{"formula": "a free-standing (100) film of 5 cation layers cut from rutile (P42/mnm) TiO2", "case": "bare", "xc": "LDA on r2SCAN+rVV10 geometries", "remark": "not checked against measurements; these methods wrongly put other TiO2 phases below rutile", "relative energy with respect to the bulk rutile phase (P42/mnm) [meV per cation]": 372.6}